amorphous Si3N4 with 4.3 NH2 and 4.3 NH per 100 Å² of surface, reaction N-H* + HfCl4 → N-HfCl3* + HCl at a full inhibitor layer of 1,2-ethanedithiol (bound by ethanedithiol + NH2* → C2H5S2* + NH3; 3.4 per nm²), 1.16 nm² slab cell, gas phase at 10 Pa by transition-state theory on r2SCAN+rVV10 (remark: not checked against measurements; from a constrained structure, not a true saddle; its edge-sharing tetrahedra may be unusually reactive; one patch of a glass that a learned potential made; the reference layer relaxed to a lower form; the slab has a lower form; with estimated vibrations) => log10 of the prefactor of the reaction from the adsorbed state in s⁻¹ (250 °C) 11.7, log10 of the rate constant of the reaction from the adsorbed state in s⁻¹ (250 °C) -7.1
amorphous InGaZnO4 of low density (5.24 g/cm³), O atom (neighbours Ga at 1.84 Å (which has 4 O), Zn at 1.89 Å (4 O), In at 2.20 Å (5 O)), defect-free, quenched sample 4, 1 eV broadening, energy scale calibrated to ZnO's measured peak by r2SCAN with a full core hole (remark: not checked against measurements; a learned potential made the glass) => peak cross-section of the O K-edge absorption (1st of 3 peaks) 0.85 Mb, peak cross-section of the O K-edge absorption (2nd of 3 peaks) 1.00 Mb, peak cross-section of the O K-edge absorption (3rd of 3 peaks) 0.54 Mb